At the ωB97X-D3(BJ) level, the transition state of the gas-phase ligand exchange RuCp2 + AlCl3 → RuCpCl + AlCpCl2 (step 1 of the 2-step singlet mechanism) shows a magnitude of ν_imag of 142 cm-1 and a Hirshfeld charge of the first reactant fragment of 0.39 e.

At the ωB97M-V//ωB97X-D3(BJ) level, the gas-phase dissociation CuCp(N2)⁻ → Cu(N2) + Cp⁻ (remark: not checked against measurements; the ion is at best metastable; a ligand is only loosely held, with no true bond) shows a D(0 K) of 1.41 eV.